[rVV10] TaMo4Se10 [P1], sheet, 2 layers: work function φ = 5.53 eV
[DFT-r2SCAN] La6CSb2 [Fm-3m], (111) surface, 17.3 Å film: surface formation energy = 0.65 J m⁻²
[DFT-PBEsol] orthorhombic Ga2NP [Pmc21, no. 26], (110)-oriented surface, 15.2 Å slab: ionization potential (IP) = 5.25 eV
[DFT-HSE06] tetragonal ScNi4As2 [P42/mnm, no. 136], (001)-oriented surface, 9.3 Å slab: work function φ = 4.62 eV